Within r²SCAN, a randomly substituted solid solution of Sr0.5Ba1.5ZnWO6 [Fm-3m, No. 225] is found to have an E_f of -2.70 eV atom⁻¹.
Within r2SCAN+U on a learned potential's paths, O vacancy migration in barium manganese oxide Ba4Mn3O10 [Cmce, No. 64] (ion charge: -2, path: the easiest that leads in all three directions) is found to have a 3D migration barrier of 2.60 eV.
Within r2SCAN with HSE06 band edges, a F monovacancy in yttrium indium fluoride YInF6 [Fm-3m, No. 225] (at the defect's most favorable μ limit) is found to have a formation energy with the Fermi level at midgap of 0.26 eV.
Within r²SCAN, the complex formed by a Re-on-W substitution and H at an interstitial site in 2H-tungsten disulphide is found to have a metastable charge-state transition level (+2/+1) referenced to the VBM of 0.11 eV and a metastable charge-state transition level (+1/0) referenced to the VBM of 0.04 eV.
Within r2SCAN+rVV10 with HSE06 band edges, an O monovacancy in C17H17ClN2O3 [P-1, No. 2] (2i, frac. coords. 0.36 0.1 0.65, atomic μ fixed by the host's decomposition phases) (remark: Its formation energy is below zero at every Fermi level, so either the crystal takes up this defect in bulk, or a competing phase that would limit it isn't listed) is found to have a formation energy with the Fermi level at midgap of -0.43 eV.
The complex formed by an Al-on-Zn substitution and a Mg-on-Zn substitution in zincite (zinc(II) oxide) was studied in HSE06 (remark: shallow levels aren't counted), where its q (only stable state) equals 1 e.
Within r²SCAN, an isolated As impurity in Ni3Ti-type TiPd3 (remark: it replaces Ti; with a chemical potential of -2.16 eV for the replaced atom) is found to have a solution energy relative to the elemental solute of -0.23 eV.
Within DD-RSH-CAM, a Si-on-Al substitution in CuAlTeSe [Cc, No. 9] is found to have a charge-state transition level (+1/0) referenced to the VBM of 1.76 eV, a charge-state transition level (+1/0) under the CBM of 0.96 eV, a charge-state transition level (0/−1) referenced to the VBM of 1.81 eV and a charge-state transition level (0/−1) under the CBM of 0.91 eV.
A (201) slab of neodymium oxyhydride (NdHO) [P4/nmm, No. 129] (H3O3-terminated, with HO beneath, from the bulk band edges) was studied in HSE06 (remark: 4f levels left out), where its ionization potential equals 5.67 eV.
Within HSE06, a Zr-on-Zn antisite in wurtsalt ZnZrN2 (remark: further charges may be stable) is found to have a charge-state transition level (+2/+1) referenced to the VBM of 2.67 eV and a charge-state transition level (+2/+1) under the CBM of 0.54 eV.
A randomly substituted solid solution of In0.75Y1.25O3 [Ia-3, No. 206] was studied in HSE06, where its calculated band gap Eg equals 4.17 eV.
double perovskite Mn2CrSbO6 (001) (terminated by half a layer of Mn2O2, with 2 O beneath, from the bulk band edges) was studied in HSE06, where its ionization potential equals 6.14 eV.
Within HSE06, the (010) surface of Ag2CdSnS4 [Pc] (ending in AgCdS2 over SnS, from the bulk band edges) is found to have an electron affinity of 4.86 eV.
A (11-20) slab of sodium strontium tantalum oxide NaSr3TaO6 [R-3c, No. 167] (terminated by 2 Sr, with 2 O beneath) was studied in r²SCAN, where its vertical relaxation of surface strontium (negative towards the centre of the slab) equals -0.21 Å.
NH4Ga(NH3)F4 (110) [C2/m, No. 12] (H-terminated, with H and NH2 beneath) was studied in r2SCAN+rVV10, where its vertical relaxation of surface hydrogen (negative towards the centre of the slab) equals -0.53 Å.
Within r2SCAN with HSE06 band edges, interstitial Ag in delafossite AgAlO2 [R-3m] (in equilibrium with the phases into which the crystal would decompose) is found to have a formation energy at the VBM for charge state +1 of 3.52 eV.
A randomly substituted solid solution of Sr0.714Ba1.286In2O5 [Ima2, No. 46] was studied in r²SCAN, where its E_f equals -2.33 eV atom⁻¹.
Within r²SCAN, a (103) slab of lanthanum palladium silicide LaPd2Si2 [I4/mmm, No. 139] (Pd-terminated, with Si beneath) is found to have a vertical relaxation of surface palladium (negative towards the centre of the slab) of -0.32 Å.
Within r²SCAN, a (0001) slab of scandium telluride Sc5Te3 [P63/mcm, No. 193] (terminated by half a layer of Sc, with Sc3Te3 beneath) is found to have a direction-averaged surface stress (tensile positive) of 2.0 N/m.
The (101) surface of CaPt2Si2 [P4/nmm] (ending in half a plane of Ca over PtSi) was studied in r²SCAN, where its direction-averaged surface stress (tensile positive) equals 1.4 N/m.
Within r²SCAN, a (110) slab of neodymium uranium sulfide Nd2US5 [Pnma, No. 62] (S-terminated, with 2 S beneath) (remark: 4f levels left out) is found to have a direction-averaged surface stress (tensile positive) of 0.8 N/m.
Within r2SCAN with HSE06 band edges, Ge vacancy in AlGeP [P3m1] (site 1c at 2/3 1/3 0.65) (remark: further charges may be stable) is found to have a no-phonon line energy for hole trapping by the defect in charge state -1 of 0.75 eV, a dFC (hole capture, initial charge state -1) of 0.20 eV, an average phonon energy for hole capture in charge state -1 of 23 meV, a lower bound on the Huang–Rhys factor S for hole capture in charge state -1 of 8.4, a classical barrier ΔEb for non-radiative hole capture in the -1 charge state of 0.38 eV and a luminescence peak if a centre of charge -1 captures a hole radiatively of 0.55 eV.
Within HSE06, a native O interstitial in leiteite zinc metaarsenite (remark: further charges may be stable) is found to have a charge-state transition level (0/−2) referenced to the VBM of 3.68 eV and a charge-state transition level (0/−2) under the CBM of 1.16 eV.
Within r2SCAN with HSE06 band edges, a N-on-O substitution in brownmillerite barium indate (site multiplicity 4, Wyckoff letter b, coordinates 0.25, 0.63, 0.37) is found to have a 300 K emission peak width (FWHM) for capture of a VBM hole by the -1 charge state of 0.50 eV.